1. ScInN2 (R-3m, No. 166): vdW-DF-cx (remark: doubtful: it includes the strain energy of another functional's geometry) energy of formation -1.2 eV per atom
2. MnS2 (Fd-3m, No. 227): PET-OMat-S (machine-learned potential) energy of formation -0.6 eV per atom [measured: MnS2 (Pa-3): formation enthalpy -53.5 kcal/mol (298 K)]
3. TiHfCN (R3m): r2SCAN energy of formation -1.6 eV per atom
4. Ga3ScO6 (R-3, No. 148): MACE-MPA-0+D3(BJ) (machine-learned potential) energy of formation -2.5 eV per atom